HF-treated Si(111) (starting termination of one H per top Si, uptake of 3.5 HF per nm²), recoil ejection of F from the surface, kick along the outward normal to the F atom, which has 1 F-Si bond to the surface and lies 0.28 Å below the highest atom, 1.15 nm² cell at 0 K, one trajectory after a recoil of 4.66 eV, the departing fragment being the kicked atoms with any ligands that hung on them, less any that have broken away / r2SCAN molecular dynamics (remark: may be off, as the trajectory didn't conserve energy well) / E_⊥ of the departing fragment at 435.51 fs 0.09 eV
reconstructed bare monoclinic HfO2(001) with O then replaced by 2 Cl at 2.8 per nm², recoil ejection of HfCl from the surface, single trajectory, E_recoil = 25.31 eV, HfCl with its bridging ligands kicked collectively along the outward normal, 5 Hf–O + 1 Hf–Cl + 1 Cl–Hf bonds to the surface, Hf depth 3.62 Å below the top atom, cell area 1.06 nm², 0 K, leaving fragment = kicked atoms + ligands still attached − any lost / r2SCAN molecular dynamics / E_⊥ of the departing fragment at 97.28 fs 8.65 eV / E_⊥ of the departing fragment at 116.19 fs 7.17 eV / E_⊥ of the departing fragment at 136.16 fs 6.89 eV / E_⊥ of the departing fragment at 160.57 fs 4.01 eV / E_⊥ of the departing fragment at 185.43 fs 3.63 eV / E_⊥ of the departing fragment at 217.41 fs 3.28 eV